Simulation summary

DFT (PBEsol) run on tetragonal ordered NaMgP₀.₅As₀.₅ (#99) finished: formation energy per atom = -0.62 eV atom⁻¹
r²SCAN+D3(BJ)-ATM run on orthorhombic Sc₂S₃ (#62) finished: formation energy per atom = -2.19 eV atom⁻¹; vs experiment: Sc2S3 (Fddd): formation enthalpy = -1171.5 kJ/mol, or -2.4284 eV/atom (298 K)
r2SCAN meta-GGA run on rhombohedral AgYSSe (#166) finished: formation energy per atom = -1.48 eV atom⁻¹
DFT (PBEsol) run on monoclinic VHfCa₂N₄ (#10) finished: formation energy per atom = -1.36 eV atom⁻¹
HSE06 hybrid DFT run on tetragonal MoHfN (#129) finished: formation energy per atom = -1.21 eV atom⁻¹
PET-OMat-S (machine-learned potential) run on orthorhombic ordered Ba₀.₅Sr₀.₅Zn₂ (#71) finished: formation energy per atom = -0.23 eV atom⁻¹
r2SCAN meta-GGA run on ZrPt3B (Pm-3m) finished: formation energy per atom = -0.48 eV atom⁻¹
HSE06 hybrid DFT run on tetragonal RuW₄ (#87) (remark: doubtful: it includes the strain energy of another functional's geometry) finished: formation energy per atom = 0.14 eV atom⁻¹